Calculated properties

cesium neptunium selenide CsNp2Se6 [Immm, orthorhombic]
functional: r²SCAN
calculated E_g: 0.0 eV

potassium iridium thallium hydride K2IrTlH6 [Fm-3m, cubic]
functional: HSE06
calculated lowest direct bandgap: 2.59 eV